First-principles data

Task: estimate the HSE06@PBE result for ZnP$_{2}$O$_{6}$ (zinc metaphosphate) (C2/c, monoclinic).
Answer: calculated E$_{g}$ 6.56 eV

Q: What does PBE give for the (111) CeSn$_{3}$ surface (Pm$\bar{3}$m, cubic) (5.4 Å thick layer)?
A: The calculated E$_{g}$ is 0.00 eV.
In the lab, bulk CeSn3 (AuCu3 type, Pm-3m) shows a band gap of 0 eV (a metal, no gap).

Q: What does r²SCAN give for the (11-20) surface of In5N2As3 (R3m) (4.0 Å film)?
A: The calculated E$_{g}$ is 1.70 eV.

Q: What does HSE03 give for the (100) face of HfTiO$_{4}$ (hafnium titanate) (I$\bar{4}$m2, tetragonal) (7.8 Å thick layer)?
A: The calculated E$_{g}$ is 4.24 eV.
Experimentally, HfTiO4 (orthorhombic, Pbcn) has an optical gap of 3.42 eV (film, annealed, indirect allowed transition, XPS Hf:Ti 0.38:0.62, optical absorption).

Task: estimate the LAK result for Ba3Sr2Al9 (R3m).
Answer: calculated E$_{g}$ 0.00 eV

Task: estimate the PBE0@PBE result for the (010) face of Ta$_{2}$O$_{5}$ (tantalum pentoxide) (Cmmm, orthorhombic) (13.0 Å thick layer).
Answer: calculated E$_{g}$ 3.50 eV
Experimentally, bulk Ta2O5 (phase not stated) has a band gap of 4.0 eV (approximate).

Task: estimate the PBEsol result for the (100) t-hafnium oxide surface (7.2 Å thick layer).
Answer: calculated E$_{g}$ 3.86 eV
Measurements on bulk HfO2 (phase not stated) find a band gap of 5.6 eV.

Task: estimate the HSEsol result for Cu$_{2}$O (cuprous oxide) (Pn$\bar{3}$m, cubic).
Answer: calculated E$_{g}$ 2.05 eV
In the lab, it shows a band gap of 2.1 eV (direct).